Computed values

PBEsol gives a ZnGeN₂(112̄0) slab (R3m) (6.4 Å thin film) a valence band maximum below the vacuum level of 5.67 eV.

HSE12s predicts that a CsSnSb(112̄0) slab (P6₃mc) (9.0 Å thin film) has a valence band maximum below the vacuum level of 3.54 eV.